{"compound": "β-Si3N4(0001) slab capped with 6.0 NH2/nm² and 6.0 NH/nm²", "system": "etch step (*N)2(*NH)Ge(NH2) + HCl(g) → (*N)2(*NH)GeCl + NH3(g) (HCl replacing NH2; Ge in place of the reacting Si atom), 1.50 nm² cell", "method": "HSE06-D3(BJ)//r2SCAN+rVV10 with a ωB97M-V cluster correction", "remark": "r2SCAN+rVV10 missed its lab check on barriers; a higher saddle may lie on the way; the saddle covers only a later part of the step; the saddle covers only part of the step", "reverse activation energy relative to the adsorbed products [eV]": 1.25}
{"compound": "ferroelectric LN", "system": "point defect Pd_Nb", "method": "r²SCAN", "Bader charge of the Pd atom in charge state +2 [e]": 1.71, "Bader charge of the Pd atom in charge state +1 [e]": 1.68, "Bader charge of the Pd atom in charge state -1 [e]": 1.58, "Bader charge of the Pd atom in charge state -2 [e]": 1.38, "Bader charge of the Pd atom in charge state -3 [e]": 1.17, "Bader charge of the Pd atom in charge state -4 [e]": 0.91}
{"compound": "a-GaZnO (Ga:Zn = 1:5)", "system": "O atom (bonded to 1 Ga and 2 Zn at 1.83 to 1.98 Å) (the higher in coupling of 2 such), defect-free, quenched sample 5", "method": "r²SCAN", "remark": "such values missed their lab check; a learned potential made the glass; the sign means little, as η is near 1", "NQCC C_Q for ¹⁷O [MHz]": 4.39, "electric-field-gradient (EFG) asymmetry η": 0.91}
{"compound": "Rh(111) with no preadsorbed species", "system": "band of the C-O stretch of CO bonded to three Rh (one mode per cell) at the reacting site after the step CoCp(CO)2 → Co(C5H5)(CO)* + CO*, 1.0 nm² cell", "method": "PBEsol", "remark": "such values missed their lab check in r2SCAN+rVV10; the product may have lower forms", "harm. freq. [cm-1]": 1720}
{"compound": "interstitial H in amorphous In-Ga-Sn oxide (In:Ga:Sn = 4:1:1)", "system": "155-atom sample no. 4", "method": "r2SCAN + transition-state theory", "remark": "a learned potential made the glass; not checked against measurements", "proton/deuteron diffusivity ratio (100 °C)": 3.1, "proton/deuteron diffusivity ratio (200 °C)": 2.1, "proton/deuteron diffusivity ratio (300 °C)": 1.8, "proton/deuteron diffusivity ratio (400 °C)": 1.6}
{"compound": "pristine (10-10) face of GaN", "system": "ordered monolayer of the amine C12H27N (R-NH2 → RNH2*, R = dodecyl), 4.06 molecules per nm², 2 per cell", "method": "r2SCAN+rVV10 on rev-vdW-DF2 geometries", "remark": "this kind of calculation missed its lab check; such changes were mostly too negative; protons moved, so the layer isn't quite the equation's product", "ΔWF upon coating (vacuum-level offset, band bending not included) [eV]": -1.80}
{"compound": "hydroxylated α-cristobalite SiO2(101) (single silanols, 4.9 OH/nm²)", "system": "reaction O-AlMeCl* + H → O-AlMe* + HCl (ligand's removal by a hydrogen atom; following O-H* + AlMe2Cl → O-AlMeCl* + CH4; the grafted Al is bonded to one O and one OH of the surface), 1.63 nm² cell", "method": "HSE06-D3(BJ)//r2SCAN+rVV10", "remark": "not checked against measurements", "energy of reaction ΔEr (reactants and products both separated) [eV]": 1.04, "net energy change for adsorption plus surface reaction, starting from separated reactants and excluding product desorption [eV]": 0.71, "desorption energy of the gaseous byproduct [eV]": 0.33}
{"compound": "2H-MoSe2 (P63/mmc) with F on 6.25% of the Se sites (2.0×10²¹ cm⁻³)", "system": "bulk layered crystal, periodic array of neutral dopants, at the undoped r2SCAN+rVV10 lattice, site symmetry m, no spin-orbit coupling", "method": "LAK on r2SCAN+rVV10 geometries", "remark": "not checked against measurements; another form is close in energy, and other methods may prefer it", "theoretical mean energy of the majority-spin in-gap impurity band above the valence band maximum [eV]": 0.17, "theoretical energy of the in-gap impurity band bottom in the majority-spin channel with respect to the valence band edge [eV]": 0.02, "theoretical upper edge of the majority-spin impurity band in the gap, measured from the valence band maximum [eV]": 0.37, "fractional occupancy f of the majority-spin impurity band within the gap [%]": 100, "F character of the majority-spin in-gap impurity band [%]": 6, "projection of the spin-up (majority) in-gap impurity band onto the atoms adjacent to F [%]": 74}
{"compound": "bare wurtzite ZnO(10-10)", "system": "reaction AlCl3 → AlCl2* + Cl* (dissociative adsorption), 1.34 nm² cell", "method": "transition-state theory on RPBE//r2SCAN+rVV10", "remark": "r2SCAN+rVV10 missed its lab check on barriers", "common logarithm of the rate coefficient in s⁻¹ for reaction from the adsorbed state at T = 100 °C": 10.4, "common logarithm of the rate coefficient in s⁻¹ for reaction from the adsorbed state at T = 200 °C": 10.9, "common logarithm of the rate coefficient in s⁻¹ for reaction from the adsorbed state at T = 300 °C": 11.3, "common logarithm of the rate coefficient in s⁻¹ for reaction from the adsorbed state at T = 400 °C": 11.5}
{"compound": "gas-phase dissociative electron attachment e⁻ + Mg(NHMe)(NEtMe) → Mg(NHMe)⁻ + NEtMe", "method": "r2SCAN-D4//ωB97X-D3(BJ)", "remark": "not checked against measurements", "thermodynamic threshold (T = 0 K) [eV]": 1.71}
{"compound": "amorphous HfO2 surface carrying 6.7 × 10¹⁴ OH/cm²", "system": "band of the bend of OH bonded to Hf (one mode per cell) at the reacting site before the step O-H* + MoO2Cl2 → O-MoO2Cl* + HCl, 1.2 nm² cell", "method": "rev-vdW-DF2", "remark": "such values missed their lab check in r2SCAN+rVV10; one small patch, and a learned potential made the glass", "harm. freq. [cm-1]": 818}
{"compound": "Si4O5N2/Si(001)", "system": "Si atom (bonded to 1 H at 1.51 Å, 1 O at 1.66 Å and 2 Si at 2.32 to 2.35 Å; bonded to the added H; 1.1 Å into the Si from the interface) at a regular Si-Si bond with added 2 H (charge +2; 0.6 Å into the Si from the interface) in a stack", "method": "r2SCAN ΔSCF on HSE06 geometries", "remark": "atoms' shifts narrowly missed their lab check; one small model of the interface; the frozen core made Si's shifts 12% too large in test molecules", "Si 2p core-level shift relative to the same atom in the defect-free structure [eV]": 0.97}